{"compound": "Ti impurity at the hcp Ru (20-21)[1-210] symmetric tilt GB", "system": "substitutional at Ru site, 4.18 solute atoms/nm²", "method": "DFT (r2SCAN)", "shortest Ti-Ru distance [Å]": 2.67, "shortest Ti-Ti distance [Å]": 2.70, "Bader charge of the Ti solute [e]": 1.31, "expansion normal to the boundary, relative to the clean one [Å]": 0.06}
{"compound": "gas-phase abstraction Ru(C6H6)(chd) + Cl → Ru(cyclo[CH2CHCHCHCHCH])(C6H6) + HCl", "system": "chd: 1,3-cyclohexadiene", "method": "r2SCAN-D4//ωB97X-D3(BJ)", "remark": "the same calculation in ωB97M-V missed its lab check on activation energies; the saddle lies below the separated products", "activation enthalpy at 298 K (from separated reactants, doublet path) [kJ/mol]": -114.1}
{"compound": "unsupported (001) nanosheet comprising 6 cationic layers of t-ZrO2 (P42/nmc)", "system": "hkl in the 3.6 × 3.6 × 5.2 Å cell setting, 1 H2O/26 Å² adsorbed on each face", "method": "r2SCAN+rVV10", "remark": "not checked against measurements", "energy of the crystal that it was cut from relative to the bulk monoclinic (P21/c) phase [meV per cation]": 60.9}
{"compound": "near-interface oxygen vacancy in a-Al2O3/a-SiO2", "system": "5.4 Å deep in the a-Al2O3 layer measured from interface 2, bonded to 2 Al", "method": "HISS", "remark": "one site in one model; a metastable level in HSE06; the glass itself may hold the carrier; a nearby site is lower; a lower state of another sort isn't counted; includes a wider rearrangement of the stack; not converged with the cell's size; a lower structure may be missing; the same calculation in HSE06 missed its lab check", "transition level above valence band of amorphous Al2O3 (+2/+1) [eV]": 5.84}
{"compound": "Mo(NH2)F3* + H* → Mo(NH2)F2* + HF* on the Mo/N-terminated β-Mo2N(001) surface", "method": "r2SCAN+rVV10//rev-vdW-DF2", "remark": "this method puts whole depositions too far uphill; may include the slab's own magnetism", "reaction energy (each species adsorbed separately) [eV]": 2.17}
{"compound": "OH⁺ + Mo + 2e⁻ fragmentation channel of gas-phase Mo(OH) under electron ionization", "method": "r2SCAN-D4//ωB97X-D3(BJ)", "remark": "not checked against measurements", "thermochemical threshold energy at 0 K [eV]": 16.53}
{"compound": "α-quartz SiO2", "space_group": "P3_221", "system": "substitutional silver on the silicon site (AgSi), charge -1, atom: O with 1 Si at 1.60 Å and 1 Ag at 1.97 Å, 2.0 Å from the defect", "method": "DFT (r2SCAN)", "Bader charge of O (ground state) [e]": -1.30, "change in the Bader charge of O (from the perfect crystal) [e]": 0.32}
{"compound": "amorphous Ga-Zn oxide (Ga:Zn = 1:1)", "system": "O atom (bonded to 2 Ga and 2 Zn at 1.91 to 2.25 Å), defect-free, quenched sample 2", "method": "DFT (r2SCAN)", "remark": "such values missed their lab check; a learned potential made the glass", "quadrupole coupling C_Q of ¹⁷O [MHz]": 2.39, "field-gradient asymmetry η": 0.46}
{"compound": "the gas-phase reaction Ta(OMe)5 → TaH(OMe)4 + HCHO", "method": "transition-state theory on ωB97M(2)//PBE0-D3(BJ)", "remark": "not checked against measurements; the saddle lies below the separated products", "log10 of the high-pressure rate constant in s⁻¹ (200 °C)": -8.8, "log10 of the high-pressure rate constant in s⁻¹ (300 °C)": -4.9, "log10 of the high-pressure rate constant in s⁻¹ (400 °C)": -2.2}
{"compound": "[Ni(C3H2O4)(OH)(H2O)3]⁻(aq)", "system": "octahedral, triplet, ligand bound by 2 carboxyl O; ligand, in any protonation state: malonate", "method": "B3LYP-D4/C-PCM with 12 explicit outer waters", "mean bond length from Ni to the ligand's carboxyl O [Å]": 2.069, "mean bond length from Ni to hydroxide [Å]": 2.034, "mean bond length from Ni to water [Å]": 2.133, "number of hydrogen bonds donated to the outer waters": 6, "number of hydrogen bonds accepted from the outer waters": 8}
{"compound": "gas-phase ion-pair formation e⁻ + BMe2(OH2) → BMe2⁻ + H2O⁺ + e⁻", "method": "B2GP-PLYP-D3(BJ)//ωB97X-D3(BJ)", "remark": "not checked against measurements", "thermochemical threshold energy at 0 K [eV]": 12.66}
{"compound": "decomposition of surface-bound CH3C(O)O to surface-bound CH3CO and oxygen adatom on Rh(111)", "method": "optB88-vdW//rev-vdW-DF2", "remark": "the same calculation in rev-vdW-DF2 missed its lab check", "activation barrier from the adsorbed reactant [eV]": 1.13}
{"compound": "Cu", "space_group": "Fm-3m", "system": "brittle cleavage along a (110) sheet of Sn solutes occupying Cu lattice sites, Γ_Sn = 2.77 nm⁻² (1 per 4 primitive 2D cells), cell charge q = 0, cleaved between atomic planes spaced by 1.26 Å", "method": "PBEsol on rescaled r2SCAN geometries", "remark": "not checked against measurements", "change in the rigid work of separation per Sn atom (from the pure crystal's) [eV]": -1.30, "peak traction (in rigid separation, estimated at r2SCAN's peak opening) [GPa]": 20.2, "relative change in the peak traction (from the pure crystal's, estimated at r2SCAN's peak opening) [%]": -16.1}
{"compound": "RbAu4In2", "space_group": "I4/mcm", "system": "r2SCAN structure", "method": "DFT (r2SCAN)", "product ρλ of resistivity and mean free path (constant mean free path, along a) [×10⁻¹⁶ Ω m²]": 28.2, "product ρλ of resistivity and mean free path (constant mean free path, along c) [×10⁻¹⁶ Ω m²]": 11.8, "product ρλ of resistivity and mean free path (constant mean free path, from the conductivity's mean over directions) [×10⁻¹⁶ Ω m²]": 19.3}
{"compound": "gas-phase electron-impact dissociative ionization WF3Cl2 + e⁻ → F⁺ + WF2Cl2 + 2e⁻", "method": "ωB97M-V//ωB97X-D3(BJ)", "remark": "not checked against measurements", "thermochemical threshold energy at 0 K [eV]": 22.19}
{"compound": "gas-phase reaction Ti(NMe2)2(OH)2 → Ti(NMe2)2(OH) + OH", "method": "CCSD(T)//PBE0-D3(BJ)", "remark": "not checked against measurements", "bond dissociation enthalpy at 298 K [kJ/mol]": 476.7}
{"compound": "the gas-phase reaction Ru(C2H5)Cp(CO)2 + cyclo[OSiH2OSiH2OSiH2OSiH2] → Ru(OSiH2OSiH2OSiH2OSiH2CH2CH3)Cp(CO)2", "system": "second reactant: a molecular model of a siloxane ring of four Si; surface modeled: silica", "method": "transition-state theory with Eckart tunneling on r2SCAN-D4//ωB97X-D3(BJ)", "remark": "not checked against measurements; part of the path wasn't followed, so the barrier may be higher", "log10 of the rate constant in cm³ molecule⁻¹ s⁻¹ (100 °C, high-pressure limit)": -51.6, "log10 of the rate constant in cm³ molecule⁻¹ s⁻¹ (200 °C, high-pressure limit)": -44.2, "log10 of the rate constant in cm³ molecule⁻¹ s⁻¹ (300 °C, high-pressure limit)": -39.3, "log10 of the rate constant in cm³ molecule⁻¹ s⁻¹ (400 °C, high-pressure limit)": -35.9}
{"compound": "gaseous Rh(C5Me5)(CO)2⁻", "system": "doublet, anion of: dicarbonyl(pentamethylcyclopentadienyl)rhodium", "method": "ωB97X-D3(BJ)", "lowest Hirshfeld spin population on one carbonyl ligand": 0.10, "highest Hirshfeld spin population on one carbonyl ligand": 0.23}
{"compound": "free-standing TiO2(100) thin film (rutile, P42/mnm, 6 cation layers)", "system": "cell: 2×2, cell area: 54 Å², HF uptake: 3 per face per cell", "method": "PBEsol on r2SCAN+rVV10 geometries", "remark": "not checked against measurements; these methods wrongly put other TiO2 phases below rutile", "energy relative to the bulk rutile (P42/mnm) phase and free HF at 0 K [meV per cation]": -90.4}
{"compound": "Hf single atom + 2 V_S (adjacent, both top layer) in free-standing 1H-MoS2 monolayer", "method": "rev-vdW-DF2 on r2SCAN+rVV10 geometries", "remark": "the same calculation in r2SCAN+rVV10 missed its lab check", "binding energy (at its deepest site, against the free atom, positive if bound) [eV]": 6.64, "energy relative to the free atom (at the transition state for passing through) [eV]": -2.86, "energy relative to an adatom on the pristine sheet (at its deepest site) [eV]": -4.03, "energy relative to an adatom on the pristine sheet (at the transition state for passing through) [eV]": -0.25}
{"compound": "SiHOH(a) → OH(a) + SiH(a) at the Si-terminated WSi2(112) surface, tetragonal polymorph", "method": "RPBE//rev-vdW-DF2", "remark": "not checked against measurements", "reaction energy (each species adsorbed separately) [eV]": -0.33}
{"compound": "loss of one H atom from adsorbed SiH2I to the Co/Si-terminated CoSi(100) surface, leaving SiHI* and H*", "method": "rev-vdW-DF2", "remark": "this method missed its lab check; the top lies below the separated reactants or products", "activation barrier from the adsorbed reactant [eV]": 0.24}
{"compound": "amorphous Ga2O3", "system": "O atom (bonded to 3 Ga; 3.73 Å from the defect) at interstitial H (charge +1; as a hydroxyl; nearest metals Ga at 2.3 Å, Ga at 2.4 Å, Ga at 2.4 Å, Ga at 2.8 Å and Ga at 3.0 Å)", "method": "HSE06 on r2SCAN geometries", "remark": "such values missed their lab check; a learned potential made the glass", "quadrupole coupling C_Q of ¹⁷O [MHz]": 4.10}
{"compound": "amorphous In-Ga-Zn oxide (In:Ga:Zn = 5:1:6)", "system": "Zn atom (neighbours O at 1.98, 1.98, 2.04, 2.08 and 2.43 Å; nearest metal Zn at 2.90 Å), defect-free, quenched sample 4", "method": "LAK ΔSCF on r2SCAN geometries", "remark": "not checked against measurements; a learned potential made the glass", "core-level Zn 2p binding-energy shift (relative to its element's mean in the defect-free film) [eV]": 0.08}
{"compound": "surface reaction MoO2I2_ads → MoO2I_ads + I_ads on Mo(110) with 8.9 × 10¹⁴ cm⁻² of preadsorbed C", "system": "periodic surface cell of 1.12 square nanometres", "method": "rev-vdW-DF2", "remark": "this method missed its lab check on clean surfaces' barriers; the surface itself rearranges; the layer rearranges into a higher form than its reference, and a lower one may exist; the layer has a lower arrangement that the search missed; may include a further rebuilding of the surface; the products may have a lower form, or attract", "reverse activation barrier from the separately adsorbed products [eV]": 0.19}
{"compound": "Al2Fe3Si4", "space_group": "Cmcm", "system": "DFT-r2SCAN optimised structure, a0 < c0 < b0", "method": "LAK", "ballistic conductance per area (across the (001) plane) [×10¹⁵ S/m²]": 0.0766, "ballistic conductance per area (across the (100) plane) [×10¹⁵ S/m²]": 0.533, "ballistic conductance per area (across the (010) plane) [×10¹⁵ S/m²]": 0.0804, "ballistic conductance per area (across the (110) plane) [×10¹⁵ S/m²]": 0.512, "ballistic conductance per area (across the (101) plane) [×10¹⁵ S/m²]": 0.502, "ballistic conductance per area (across the (011) plane) [×10¹⁵ S/m²]": 0.0798}
{"compound": "reaction SbCl2I(g) + e⁻ → SbCl2⁺(g) + I⁻(g) + e⁻", "method": "CCSD(T)//ωB97X-D3(BJ)", "remark": "not checked against measurements", "thermochemical threshold energy at 0 K [eV]": 7.44}
{"compound": "the gas-phase ligand exchange Si(CH3)3(N(CH3)2) + BH3 → SiH(CH3)3 + BH2N(CH3)2", "method": "ωB97M-V//ωB97X-D3(BJ)", "remark": "not checked against measurements", "activation enthalpy at 298 K (from separated reactants, singlet path) [kJ/mol]": -34.2}
{"compound": "monoclinic (P21/c) HfO2 with uncompensated vacancies on 1.56% of the O sites", "system": "clamped to the polar phase's (111) plane at 0% biaxial strain, in its own lowest orientation, Hf32O63 cell", "method": "r2SCAN+rVV10", "remark": "the monoclinic phase is strongly distorted", "volume per cation site [Å³]": 34.87, "mean in-plane stress (positive if tensile) [GPa]": 2.8}
{"compound": "2H-WSe2 (space group P63/mmc) doped with 2.0×10²¹ cm⁻³ tantalum occupying 12.5% of the tungsten sites", "system": "layered bulk crystal, periodically repeated neutral dopants, lattice parameters fixed at the undoped r2SCAN+rVV10 values", "method": "r2SCAN+rVV10", "remark": "not checked against measurements; rough, as the carriers share unlike valleys", "mean linear lattice strain if the cell were freed [%]": 0.129, "lattice strain along c if the cell were freed [%]": -0.955, "lattice strain perpendicular to c if the cell were freed [%]": 0.670, "linear lattice strain per dopant density [Å³]": 0.64, "computed change in the band gap from the dopants' lattice strain alone [eV]": -0.052}
{"compound": "SiClI3(ads) → SiI3(ads) + Cl(ads) on Si-terminated NbSi2(10-12)", "method": "harmonic transition-state theory on RPBE//rev-vdW-DF2", "remark": "the path may rise further; only an estimate, as no saddle converged; the reactant is unbound in this method, so this means little", "log10 of the forward rate constant in s⁻¹ (200 °C)": 11.0, "log10 of the forward rate constant in s⁻¹ (300 °C)": 11.2, "log10 of the forward rate constant in s⁻¹ (400 °C)": 11.4}
{"compound": "Br–Re pair (neutral atoms, isolated)", "system": "ΔE = E_pair − ΣE_atom, lowest electronic state identified", "method": "scalar-relativistic ωB97M-V", "remark": "not checked against measurements", "interaction energy (0.8 Å apart) [eV]": 541.5, "interaction energy (0.9 Å apart) [eV]": 335.2, "interaction energy (1 Å apart) [eV]": 211.7}